## gas-phase reaction AsH2(NiPr2) → AsH2(NHiPr) + propene
transition-state theory on ωB97M(2)//PBE0-D3(BJ) results
remark: not checked against measurements
log10(k∞/s⁻¹) at 200 °C: -16.6
log10(k∞/s⁻¹) at 300 °C: -11.3
log10(k∞/s⁻¹) at 400 °C: -7.6

## the gas-phase reaction SnMe3(NEtMe) → SnMe3(NHMe) + C2H4
transition-state theory on ωB97M(2)//PBE0-D3(BJ) results
remark: not checked against measurements
log10(k∞/s⁻¹) at 200 °C: -14.5
log10(k∞/s⁻¹) at 300 °C: -9.6
log10(k∞/s⁻¹) at 400 °C: -6.1

## gas-phase reaction SeH(NHtBu) → Se + tBuNH2
transition-state theory on CCSD(T)//PBE0-D3(BJ) results
remark: not checked against measurements; the products need a change of spin
log10(k∞/s⁻¹) at 200 °C: -2.4
log10(k∞/s⁻¹) at 300 °C: 0.4
log10(k∞/s⁻¹) at 400 °C: 2.3

## gas-phase reaction Si(OMe)3(OEt) → SiH(OMe)3 + MeCHO
transition-state theory on ωB97M(2)//PBE0-D3(BJ) results
remark: not checked against measurements
log10(k∞/s⁻¹) at 200 °C: -21.4
log10(k∞/s⁻¹) at 300 °C: -15.4
log10(k∞/s⁻¹) at 400 °C: -11.1

## the gas-phase reaction Ga(OEt)3 → Ga(OH)(OEt)2 + C2H4
transition-state theory on CCSD(T)//PBE0-D3(BJ) results
remark: not checked against measurements
log10(k∞/s⁻¹) at 200 °C: -14.9
log10(k∞/s⁻¹) at 300 °C: -9.8
log10(k∞/s⁻¹) at 400 °C: -6.2

## gas-phase reaction GeH3Me → GeH2 + CH4
transition-state theory on PBE0-D3(BJ) results
remark: not checked against measurements
log10(k∞/s⁻¹) at 200 °C: -13.1
log10(k∞/s⁻¹) at 300 °C: -8.4
log10(k∞/s⁻¹) at 400 °C: -5.0

## the gas-phase reaction AsH2(tBu) → AsH + isobutane
transition-state theory on ωB97M(2)//PBE0-D3(BJ) results
remark: not checked against measurements; the products need a change of spin
log10(k∞/s⁻¹) at 200 °C: -9.2
log10(k∞/s⁻¹) at 300 °C: -5.3
log10(k∞/s⁻¹) at 400 °C: -2.5

## gas-phase reaction GaH2(SH) → GaH + H2S
transition-state theory on ωB97M-V//PBE0-D3(BJ) results
remark: not checked against measurements
log10(k∞/s⁻¹) at 200 °C: -12.7
log10(k∞/s⁻¹) at 300 °C: -8.0
log10(k∞/s⁻¹) at 400 °C: -4.7

## gas-phase reaction InCl2(NMe2) → InHCl2 + MeN=CH2
transition-state theory on CCSD(T)//PBE0-D3(BJ) results
remark: not checked against measurements
log10(k∞/s⁻¹) at 200 °C: -5.1
log10(k∞/s⁻¹) at 300 °C: -1.8
log10(k∞/s⁻¹) at 400 °C: 0.5

## gas-phase reaction Hf(NMe2)3(OEt) → Hf(NMe2)3(OH) + C2H4
transition-state theory on ωB97M-V//PBE0-D3(BJ) results
remark: not checked against measurements
log10(k∞/s⁻¹) at 200 °C: -17.9
log10(k∞/s⁻¹) at 300 °C: -12.4
log10(k∞/s⁻¹) at 400 °C: -8.6

## gas-phase reaction GeCl3(NHEt) → GeHCl3 + HN=CHMe
transition-state theory on ωB97M(2)//PBE0-D3(BJ) results
remark: not checked against measurements
log10(k∞/s⁻¹) at 200 °C: -19.3
log10(k∞/s⁻¹) at 300 °C: -13.6
log10(k∞/s⁻¹) at 400 °C: -9.6

## gas-phase reaction Bi(NMe2)3 → BiH(NMe2)2 + MeN=CH2
transition-state theory on CCSD(T)//PBE0-D3(BJ) results
remark: not checked against measurements
log10(k∞/s⁻¹) at 200 °C: -9.2
log10(k∞/s⁻¹) at 300 °C: -5.2
log10(k∞/s⁻¹) at 400 °C: -2.4